First-principles data

[DFT-LDA] Hf2Nb4B3C2 (C2): DOS within ~0.4 eV of E_F = 0.371 states/eV per atom
[DFT-LDA] rhombohedral elemental bismuth(0001) surface (#166), 7.7 Å film: specific surface energy = 0.35 J/m2 [observed: Bi (phase not stated): mean surface energy = 0.5 J/m² (513 K)]
[PET-OMat-S (machine-learned potential)] monoclinic Al6AsP5 (#8): V/N = 21.3 A^3/atom
[DFT (PBE)] In2SbBi (P21/m) (remark: doubtful): DOS within ~0.2 eV of E_F = 0.265 states/eV per atom
[revPBE] monoclinic InGaYN3 (#8): V/N = 15.7 A^3/atom
[DFT (PBEsol)] cubic ordered InAs0.75Sb0.25 (#215): H_V (empirical estimate) = 3.565 GPa, aggregate compressional wave velocity V_P = 3.844 km/s, polycrystalline transverse sound velocity = 2.052 km/s, elastic Debye temperature θ_D = 220.0 K
[r2SCAN meta-GGA] hexagonal Al9Fe2Ba (#191), Co_Fe center, 1 in 4: substitution energy E_sub = -1.00 eV
[r2SCAN+D3(BJ)] hexagonal AlAg (#187), Si_Al center, under -0.8% of biaxial strain in the (0001) plane, 12.5% Si: DOS within ~0.4 eV of E_F = 0.255 states/eV per atom
[DFT (PBEsol)] Co (Fm-3m), (001) surface, 15.7 Å film: work function φ = 4.79 eV [observed: Co (fcc, Fm-3m): work function = 5 eV]
[WC] trigonal Al3NPAs(11-20) surface (#156), 5.5 Å film: E_vac − E_CBM = 4.49 eV
[DFT (PBEsol)] tetragonal Pb2Pd(1 0 1) surface (#140), 9.1 Å film (remark: doubtful: it includes the strain energy of another functional's geometry): specific surface energy = 0.66 J/m2
[LDA (VWN)] rhombohedral nickelous bromide (#166): net magnetic moment μ = 0.67 Bohr magnetons per atom
[DFT (PBE)] orthorhombic PtPdGe2 (#26): DOS within ~0.4 eV of E_F = 0.281 states/eV per atom
[HSE06@PBE] tetragonal ZnBeO2(1 1 0) surface (#122), 9.1 Å film: E_vac − E_CBM = 3.36 eV
[r2SCAN+rVV10] GaTa4Se8 (F-43m), (001) surface, 15.5 Å film: DOS within ~0.2 eV of E_F = 0.354 states/eV per atom
[PET-OMat-S+D3(BJ) (machine-learned potential)] monoclinic ordered W0.75Mo0.25SeTe0.25S0.75 (#6): V/N = 19.6 A^3/atom
[r2SCAN+D3(BJ)] CdI2-type MgI2 (P-3m1): unit cell dimension a = 4.150 angstrom, c-axis lattice parameter = 6.899 angstrom [observed: a = 4.148, c = 6.894 Å (hexagonal)]
[MEAM (force field)] Bh PtCo(11-20) surface, 5.4 Å film: specific surface energy = 2.33 J/m2
[PBE+D3(BJ)] rhombohedral diantimony tritelluride (#166), Vac_Te⁰ center (6-fold site), 35-atom cell, Sb-rich: E_form = 1.60 eV
[optB88-vdW] gamma′-trinickel aluminide(1 1 1) surface, 4.1 Å film: DOS within ~0.2 eV of E_F = 1.205 states/eV per atom, spin polarization around the Fermi energy = -55.88 %, largest single-site spin moment (m_max) = 0.326 Bohr magnetons
[PBE+D3] rhombohedral tetratin triphosphide(10-11) surface (#166), 6.9 Å film: work function φ = 4.46 eV
[PBE+D3(BJ)] Nb2SSe3 (P3m1), neutral B interstitial, 24-atom cell, from the pure elements: E_form = 0.52 eV
[DFT-LDA] β-manganese(IV) oxide, Vac_Mn⁰ center, 24-atom cell: DOS within ~0.4 eV of E_F = 0.519 states/eV per atom, spin polarization around the Fermi energy = -13.61 %, net spin magnetic moment per cell = 3.178 Bohr magnetons, largest single-site spin moment (m_max) = 1.822 Bohr magnetons
[DFT (PBE)] rhombohedral ordered Ba0.5Sr0.5F2(11-20) surface (#166), 4.3 Å film: E_vac − E_CBM = 1.17 eV
[DFT (PBEsol)] PdNiGe2 (Pmn21), (100) surface, 5.3 Å film: work function φ = 4.43 eV
[SCAN] monoclinic AlIn2P2As(0 1 0) surface (#8), 10.3 Å film (remark: doubtful: it includes the strain energy of another functional's geometry): specific surface energy = 0.74 J/m2
[HSE06 hybrid DFT] Cr2SOBr2, two-dimensional structure (remark: doubtful): E_vac − E_CBM = 4.75 eV
[DFT (PBE)] orthorhombic TaScGe4(1 1 0) surface (#22), 4.5 Å film: average nearest-neighbor distance ⟨d_NN⟩ = 2.578 angstrom, distance between the top and bottom atomic planes of the slab = 3.288 angstrom, closest atom–atom distance = 2.547 angstrom
[DFT (PBE)] Pb2ZrTiO6 (Pmm2), Ta substituting for Zr, 1 in 4: unit cell dimension a = 4.039 angstrom, lattice parameter b = 8.028 angstrom, c-axis lattice parameter = 4.343 angstrom, average distance from the dopant site to its 5 nearest neighbors = 1.978 angstrom, relative change in volume per atom = -2.344 %
[DFT (PBE)] orthorhombic titanium(IV) oxide (#62), Vac_Ti⁰ center, 24-atom cell: theoretical maximum gap around the Fermi energy = 2.247 eV, theoretical energy gap between occupied and unoccupied states = 0.064 eV [observed: undoped TiO2 (phase not stated): band gap = 3.0 eV (bulk)]
[DFT (PBE)] tetragonal sodium iron arsenide (#129), Hf_Na center, 1 in 8: DOS within ~0.4 eV of E_F = 0.675 states/eV per atom, net spin magnetic moment per cell = 0.000 Bohr magnetons, largest single-site spin moment (m_max) = 1.918 Bohr magnetons
[HSE06 hybrid DFT] Sc5InN6 (P-3m1), neutral Sc vacancy (site 3 of 3), 48-atom cell (remark: doubtful): net spin magnetic moment per cell = 1 Bohr magnetons